DFT results

According to r2SCAN, IrCuGaAl in No. 67 has a mean Bader basin volume (Ir) of 22.9 Å³, a mean Bader basin volume (Cu) of 13.6 Å³, a mean Bader basin volume (Ga) of 11.7 Å³ and a mean Bader basin volume (Al) of 5.5 Å³.
At the HSE06 level, SrRhInSn in R3m shows a computed band gap of 0.00 eV.
At the r2SCAN level, Pt₃Ga₂As in No. 63 shows a unscreened plasma energy of free electrons of 5.21 eV, a least unscreened plasma energy over polarisations of 5.08 eV, a lowest plasmon of 14.71 eV, a plasmonic quality −ε1/ε2 at 633 nm of 0.49, a sunlight absorbed by an opaque piece of 35 % and a daylight through a 10 nm film of 32 %.
At the r²SCAN+U level, cobalt metaphosphate in No. 15 shows a bulk modulus of 88 GPa.